- InGa2AsTe3 [Cm], temperature: 300, bands: hse06, carriers: holes, doping: 19: perturbation theory (r²SCAN) electronic dielectric constant supplied to AMSET 10.5
- Ge2TeSe [P63mc], temperature: 600, bands: hse06, carriers: holes, doping: 19: perturbation theory (r²SCAN) electronic dielectric constant supplied to AMSET 18.2
- 3R beta-copper(I) thiocyanate, temperature: 300, bands: hse06, carriers: holes, doping: 19: perturbation theory (r²SCAN) electronic dielectric constant supplied to AMSET 4.6
- Cu2Mg2Se3 [R-3m], temperature: 300, bands: hse06, carriers: holes, doping: 19: perturbation theory (r²SCAN) electronic dielectric constant supplied to AMSET 7.6
- α-silicon nitride, temperature: 300, bands: hse06, carriers: electrons, doping: 19: perturbation theory (r²SCAN) electronic dielectric constant supplied to AMSET 4.0
- BePdS2 [P4_2/mmc], temperature: 300, bands: hse06, carriers: holes, doping: 19: perturbation theory (r²SCAN) electronic dielectric constant supplied to AMSET 9.4
- HoCuS2 [P3m1], temperature: 300, carriers: holes, doping: 19: perturbation theory (PBEsol) electronic dielectric constant supplied to AMSET 9.1
- Ga2Al4O9 [P-3c1], temperature: 300, bands: hse06, carriers: holes, doping: 19: perturbation theory (r²SCAN) electronic dielectric constant supplied to AMSET 3.4
- SnSe2 [Pmc21], temperature: 300, bands: hse06, carriers: electrons, doping: 19: perturbation theory (r²SCAN) electronic dielectric constant supplied to AMSET 6.9
- ordered Mg0.5Hg0.5O [P6_3/mmc], temperature: 300, bands: hse06, carriers: holes, doping: 19: perturbation theory (r²SCAN) electronic dielectric constant supplied to AMSET 4.8
- YP5 (yttrium pentaphosphide) [P2_1/m], temperature: 300, bands: hse06, carriers: holes, doping: 19: perturbation theory (r²SCAN) electronic dielectric constant supplied to AMSET 11.4
- CaHgO2 [R-3m], temperature: 300, bands: hse06, carriers: holes, doping: 19: perturbation theory (r²SCAN) electronic dielectric constant supplied to AMSET 3.9